When the Br–Tl pair (neutral atoms, isolated) (lowest potential curve found, separated-atom asymptote set to zero) is calculated with scalar-relativistic LDA (remark: not checked against measurements), the E_int at R = 0.35 Å is 9678.1 eV, the E_int at R = 0.4 Å is 6683.8 eV, the E_int at R = 0.45 Å is 4713.0 eV, the E_int at R = 0.5 Å is 3353.8 eV, the E_int at R = 0.6 Å is 1799.1 eV and the E_int at R = 0.7 Å is 1045.0 eV.
We ran optB88-vdW//rev-vdW-DF2 on the reaction NH* → H* + N* on Ni/Si-terminated NiSi(010) (axes b < a < c) (remark: not checked against measurements) and found that its ΔEr (each adsorbed species calculated separately) is 0.13 eV.
When Al(N(CH₃)₂)* → Al* + N(CH₃)₂* on Al-terminated RuAl(100) is calculated with optB88-vdW//rev-vdW-DF2 (remark: the same calculation in rev-vdW-DF2 missed its lab check), the ETS − EIS, with the adsorbed reactant as initial state is 0.83 eV.
When the reaction HfCp(NMe2)3 → Hf(C5H5)(NMe2)2* + NMe2* (HfCp(NMe2)3 = (cyclopentadienyl)tris(dimethylamido)hafnium) on amorphous WO3 with 4.1 OH per nm² (a model of tungsten's native oxide) (1.46 nm² cell, gas at 10 Pa) is calculated with transition-state theory on r2SCAN+rVV10 (remark: this method missed its lab check on sticking probabilities; one patch of a glass that a learned potential made; with estimated vibrations), the log10(ν / s⁻¹) of the reaction out of the adsorbed state at 250 °C is 13.1 and the common logarithm of the forward reaction rate coefficient (per second, from the adsorbed state) at 250 °C is 9.9.
We ran r2SCAN ΔSCF on HSE06 geometries on an O atom (bonded to 4 Hf at 2.15 to 2.24 Å; 5.1 Å into the amorphous HfO2 from the interface) in a stack of amorphous In₂O₃ with an amorphous HfO₂ overlayer (remark: atoms' shifts narrowly missed their lab check; one small model of the interface; includes this model's interface dipole) and found that its ΔEB(O 1s) referenced to the average line position inside the a-In₂O₃ layer is 0.20 eV.
When a free-standing (101) film of 8 cation layers cut from polar orthorhombic (Pca21) HfO2 (polar axis c, with 1 × (NH2⁻ added on the positive face and H⁺ added on the negative face) per 36 Å² cell) is calculated with one-shot HSE06 on r2SCAN+rVV10 orbitals and geometries (remark: this method missed its lab check; sensitive to the arrangement of H; the k-mesh can miss a band edge), the bulk-based ionization potential (IP) of the positive polar face is 7.26 eV and the ionisation energy from the bulk band edge (polarisation's negative face) is 6.90 eV.
We ran r2SCAN-D4//ωB97X-D3(BJ) on gaseous NMe2Pr (name: N,N-dimethylpropylamine) and found that its adiabatic ionization potential is 7.27 eV.
We ran rev-vdW-DF2 on SiBr₃N(CH₃)₂/C54-TiSi₂(111) (Si-terminated) (remark: this method missed its lab check on binding energies) and found that its G_ads (harmonic), 10 Pa, 200 °C is 0.71 eV, its G_ads (harmonic), 10 Pa, 300 °C is 0.99 eV and its G_ads (harmonic), 10 Pa, 400 °C is 1.28 eV.
We ran rev-vdW-DF2//r2SCAN+rVV10 on H2O adsorbed on a full inhibitor layer of (dimethylamino)trimethylsilane (bound by SiMe3(NMe2) + H* → SiC3H9* + C2H7N; 3.4 per nm²) on amorphous TiO₂ surface with an OH density of 4.1 nm⁻² (1.46 nm² surface unit cell) (remark: r2SCAN+rVV10 missed its lab check on layers' densities and losses; one patch of a glass that a learned potential made) and found that its molecular ΔE_ads (negative for binding) is -0.39 eV.
We ran r2SCAN+rVV10 on perovskite-type KTaO₃ ((001) film, biaxial ε∥ = +3%, SG Amm2, pc axes a ≤ b) (remark: not checked against measurements) and found that its mean polar off-centring of tantalum along the a axis is 0.134 Å, its average b-axis polar displacement of tantalum atoms is 0.134 Å and its avg. Ta polar shift ∥ c is 0.000 Å.
We ran r2SCAN+rVV10 on the etch step (*O)3SiF + HCl(g) → (*O)2SiClF + *OH (HCl breaking the Si-O back bond) on a-SiO₂ (1.4 free OH nm⁻²) (at the silicon atom that originally has one 1.58 Å Si-F bond and 1.63, 1.63 and 1.65 Å Si-O bonds, losing the 1.65 Å bond, 1.45 nm² per cell) (remark: one patch of a glass that a learned potential made; one site of one small amorphous model; other bonds change too; the surface is metastable, as it has a lower form; so low a frequency is only rough) and found that its ν_imag(TS) (lower bound) is 168 1/cm.
We ran HSE on P-site Ga (Ga_{P}) in zincblende InP (total magnetic moment 2 μB for q = +2 and 3 μB for q = +1) (remark: one charge is never the lowest (negative U); the same atoms are lower as another defect; the spin is unsure; from an extrapolated curve; such barriers missed their lab check, and real ones can be far lower) and found that its classical barrier for electron capture at charge state +2 (configuration-coordinate diagram) is 0.11 eV.